Computed values

ScHfCu (space group I4mm) by r2SCAN meta-GGA → density 8.37 g/cm³, energy above competing phases 102 meV/atom, cohesive energy 4.84 eV/atom, states at Fermi level 0.99 per eV per atom
InGa3Al2 (space group P4/mmm) by DFT (PBEsol) → density 5.67 g/cm³, energy above competing phases 45 meV/atom, states at Fermi level 0.40 per eV per atom
CuBe4O5 (space group P42/mmc) by r2SCAN+U → density 3.94 g/cm³, energy above competing phases 23 meV/atom
InGe$_2$P (space group Cm) by r2SCAN+rVV10 → density 4.85 g/cm³, energy above competing phases 113 meV/atom, cohesive energy 3.64 eV/atom
gallium(II) selenide (GaSe) (space group P$\bar{6}$m2) by vdW-DF-cx → density 5.05 g/cm³, energy above competing phases -67 meV/atom; vs experiment: GaSe (phase not stated): density 5 g/cm³
CdCr2Te3 (space group I-4m2) by r2SCAN+rVV10 → density 5.28 g/cm³, energy above competing phases 186 meV/atom, cohesive energy 2.98 eV/atom, states at Fermi level 0.48 per eV per atom
Sm$_5$YN$_4$ (space group R$\bar{3}$m) by r2SCAN meta-GGA → density 7.44 g/cm³, energy above competing phases 54 meV/atom, states at Fermi level 0.21 per eV per atom
NaPd3Tl5 (space group P6/mmm) by r2SCAN meta-GGA → density 10.37 g/cm³, energy above competing phases 39 meV/atom, cohesive energy 2.81 eV/atom, states at Fermi level 0.43 per eV per atom
TcMo<sub>2</sub>Se (space group P4/nmm, #129) by r2SCAN meta-GGA → density 9.00 g/cm³, cohesive energy 5.08 eV/atom, states at Fermi level 0.944 per eV per atom
Na$_4$TeO$_5$ (space group P$\bar{1}$) by r2SCAN meta-GGA → density 4.10 g/cm³, energy above competing phases -80 meV/atom, cohesive energy 3.78 eV/atom
ScHfN2 (space group P4/mmm) by r2SCAN meta-GGA → density 9.14 g/cm³, energy above competing phases -5 meV/atom, cohesive energy 7.10 eV/atom, states at Fermi level 0.21 per eV per atom
triiron nitride (Fe$_3$N) (space group C222$_1$) by r2SCAN meta-GGA → density 7.19 g/cm³, energy above competing phases 76 meV/atom, cohesive energy 4.71 eV/atom, states at Fermi level 0.44 per eV per atom; vs experiment: Fe3N (P6322): density 7.353 g/cm³ (X-ray density)
ZnHf$_2$S$_4$ (space group P$\bar{3}$m1) by r2SCAN meta-GGA → density 6.35 g/cm³, energy above competing phases 148 meV/atom, cohesive energy 5.11 eV/atom, states at Fermi level 0.42 per eV per atom
pyrochlore lanthanum hafnium oxide (space group Fd$\bar{3}$m) by r2SCAN meta-GGA → density 7.93 g/cm³, energy above competing phases -70 meV/atom, cohesive energy 7.53 eV/atom; vs experiment: density 7.84 g/cm³ (pyrochlore)
LiSi$_3$As$_3$ (space group Pnma) by r2SCAN+rVV10 → density 3.25 g/cm³, energy above competing phases 19 meV/atom, cohesive energy 3.84 eV/atom
Na$_4$Li$_8$Sn$_3$Sb (space group I4/mmm) by r2SCAN meta-GGA → density 3.20 g/cm³, energy above competing phases 31 meV/atom, cohesive energy 2.25 eV/atom, states at Fermi level 0.32 per eV per atom